| compound | symmetry | system | functional | result |
|---|---|---|---|---|
| rhombohedral AuVS₂ (gold vanadium sulfide) | R-3m, No. 166 | under 5 GPa | v2-sregTM | N(E) within ~0.2 eV of EF 0.470 states/eV per atom; ⟨vF⟩ 3.588 10⁵ m/s |
| trigonal intermetallic Fe₈RuNi | P3m1, No. 156 | - | r²SCAN | N(E) within ~0.2 eV of EF 1.144 states/eV per atom; spin polarization P close to the Fermi level -64.58 %; maximum local spin moment 2.907 Bohr magnetons |